Calculated properties

vdW-DF-cx predicts that MgZr3N [Pm-3m] (remark: without LO-TO splitting) has a top zone-centre optical mode of 543 cm⁻¹.

vdW-DF2 gives Sn2Pb3Se5 [No. 139] a volume of 32.2 Å3/atom.